Simulation summary

compound, symmetry, theory, result
SrMg2Ag4, "I4/mmm, no. 139", PET-OMAD-S (machine-learned potential), elastic constant C44 20.47 GPa; Poisson's ratio (Hill average) 0.306; longitudinal speed of sound in a polycrystal 3.674 km/s; transverse speed of sound in a polycrystal 1.944 km/s; elastic Debye temperature 236.0 K
Sr4TeSe3, "P4/mmm, no. 123", SevenNet-l3i5 (machine-learned potential), elastic constant C44 12.80 GPa; Poisson's ratio (Hill average) 0.289; longitudinal speed of sound in a polycrystal 3.703 km/s; transverse speed of sound in a polycrystal 2.016 km/s; elastic Debye temperature 208.7 K
Bi2Sb2S3Te3, R-3m, PET-MAD-S 1.6+D3(BJ) (machine-learned potential), elastic constant C44 18.83 GPa; Poisson's ratio (Hill average) 0.265
Pb5Se4Te, "I4/mmm, no. 139", PBEsol, elastic constant C44 16.17 GPa; Poisson's ratio (Hill average) 0.261; longitudinal speed of sound in a polycrystal 3.282 km/s; transverse speed of sound in a polycrystal 1.866 km/s; elastic Debye temperature 200.0 K
Li4OI2, I4/mmm, SevenNet-0 (machine-learned potential), elastic constant C44 4.69 GPa; Poisson's ratio (Hill average) 0.168; longitudinal speed of sound in a polycrystal 2.285 km/s; transverse speed of sound in a polycrystal 1.444 km/s; elastic Debye temperature 174.6 K
Y6Pd2LiZn3, I4mm, MACE-MPA-0 (machine-learned potential), elastic constant C44 32.48 GPa; Poisson's ratio (Hill average) 0.276; longitudinal speed of sound in a polycrystal 4.138 km/s; transverse speed of sound in a polycrystal 2.303 km/s; elastic Debye temperature 269.3 K
ZnBAlS4, "I-4, no. 82", PET-OMAD-S (machine-learned potential), elastic constant C44 48.71 GPa; Poisson's ratio (Hill average) 0.290; longitudinal speed of sound in a polycrystal 5.934 km/s; transverse speed of sound in a polycrystal 3.229 km/s; elastic Debye temperature 406.4 K
AlAg2InO4, "P-3m1, no. 164", PET-OMAD-S+D3(BJ) (machine-learned potential), elastic constant C44 8.79 GPa; Poisson's ratio (Hill average) 0.388